Computed values

When Ag1 Sn2 Y1 [P4/mmm, no. 123] is calculated with r2SCAN, the bare intraband plasma frequency ħω_p is 5.76 eV, the minimum unscreened plasma energy over polarizations is 5.58 eV, the lowest plasmon energy is 13.14 eV, the plasmonic FOM (−Re ε/Im ε) at 633 nm is 0.65, the total solar absorptance of an opaque surface is 31 % and the light transmittance τ_v of a 10 nm layer is 25 %.